GeSi5 (space group I-4m2), (110) biaxial strain, ε = -0.5% by GGA-PBEsol => strain normal to the (110) plane 0.396 %
InGaN2 (space group P3m1) by MACE-MPA-0+D3(BJ) (machine-learned potential) => formation energy -0.28 eV/atom
BaH2 (space group Pnma), -2.4% uniaxial strain along [100] by GGA-PBEsol => energy relative to the unstrained cell 1.020 meV/atom, uniaxial stress, positive in tension -0.619 GPa
Li2BiNbO6 (space group R-3), (0001) biaxial strain, ε = +1% by LDA (VWN) => mean electron effective mass 0.76 m_e
SrCaRu2O6 (space group Amm2) by GGA-PBE => density of states within about 0.2 eV of the Fermi level 0.628 states/eV per atom
CdPtH6 (space group R-3), under an applied pressure of 6 GPa by PET-OMAD-S (machine-learned potential) => volume 7.9 Å³/atom
NiCl2, 2D slab, biaxial in-plane strain ε = +2.4% by PET-OMat-S (machine-learned potential) (remark: without LO-TO splitting) => highest zone-center phonon frequency 251 cm-1
SiGe5 (space group I-4m2) by GGA-PBEsol => lattice constant a 3.996 Å, lattice constant c 16.86 Å, density 4.825 g/cm³, mean distance to the nearest neighbour 2.436 Å, shortest distance from Ge to its first shell of neighbours 2.419 Å, longest distance from Ge to its first shell of neighbours 2.457 Å